Computed values

hydroxylated monoclinic HfO2(-111), with 2.3 terminal OH and 2.3 bridging OH per nm², surface Hf atom (bonded to 6 O, and to Si of the adsorbate; 1.8 Å below the adsorbate-free surface's top heavy atom) beside intact adsorbed SiF2, coverage 0.76 per nm² | r²SCAN ΔSCF on r²SCAN+rVV10 geometries (remark: its lab check passed, but had no case like this; its calibration, in a metal, may not carry over; less sure for a transition metal in a compound) | Hf 4f7/2 binding energy (referenced to the vacuum level of the adsorbate-free surface, calibrated to one measured line): 21.17 eV